| Crystal | Space group | Case | Theory | Remark | Result |
|---|---|---|---|---|---|
| HfGe3Si2N8 | C2/m, monoclinic | C atom occupying a N lattice site (CN) (next to 1 Ge, 1 Hf and 2 Si), 1 of 16 replaced | HSE06 hybrid DFT | - | calculated widest gap near the Fermi level 1.273 eV; calculated gap between filled and empty levels 1.273 eV; net spin moment of the cell 1 μB; largest spin moment on one atom 0.380 μB |
| orthorhombic PtSi | Pnma | W substituting for Pt, 1 in 16 | HSE06 hybrid DFT | - | substitution energy 1.54 eV |
| MnTi2Ba3O9 | P-3m1, trigonal | neutral Li in an interstitial position (Li_i), 45-atom host supercell | r2SCAN meta-GGA | - | net spin moment of the cell 10 μB; largest spin moment on one atom 3.350 μB |
| tantalum nitride (TaN) | P-62m, hexagonal | - | HSE06 hybrid DFT | - | density of states within about 0.4 eV of the Fermi level 0.076 states/eV per atom |
| Sn2ZnBeAs4 | I-4, tetragonal | - | HSE06 hybrid DFT | - | calculated smallest direct gap 1.150 eV; hole mass (harmonic mean over directions) 0.150 m_e |
| BiPb2ScO6 | P21/c, monoclinic | - | DFT (PBEsol) | - | bulk modulus 142 GPa |
| Cu3Na2Ge4O12 | P-1, triclinic | Si atom occupying a Ge lattice site (SiGe) (5-fold site), 1 of 8 replaced | r2SCAN meta-GGA | not the ground state | largest spin moment on one atom 0.712 μB |
| Ni3Co(11-20) surface | P-6m2, hexagonal | slab thickness = 3.7 Å | HSE06 hybrid DFT | doubtful: it includes the strain energy of another functional's geometry | surface energy 1.64 J/m² |
| SnNiCuAg | P21/m, monoclinic | - | r2SCAN meta-GGA | - | density of states within about 0.4 eV of the Fermi level 0.369 states/eV per atom |
| Zn4BeTe5 | Cm, monoclinic | - | r²SCAN-L | - | volume 27.4 Å³ per atom |
| Zn7MgSSe7 | Cm, monoclinic | neutral interstitial S (S_i), 32-atom host supercell | r2SCAN meta-GGA | - | largest shift of a host atom 1.018 Å |
| GaRh2CaSi(100) surface | I4mm, tetragonal | slab thickness = 4.1 Å | DFT (PBEsol) | - | work function 4.16 eV |
| Mo2WNb2S10 | Cm, monoclinic | sheet, 1 ML | r²SCAN+D3(BJ) | - | formation energy -1.04 eV per atom |
| ZnMg11Ba | C2/m, monoclinic | - | r2SCAN meta-GGA | - | density of states within about 0.4 eV of the Fermi level 0.425 states/eV per atom |
| Sn2Hf2S5Se3 | Pm, monoclinic | - | rVV10 | - | formation energy -0.96 eV per atom |
| VCsSe2(001) surface | C2/c, monoclinic | slab thickness = 10.6 Å | r²SCAN+rVV10 | doubtful: the gap is so narrow that the bands may be crossed or inverted | calculated band gap 0.04 eV |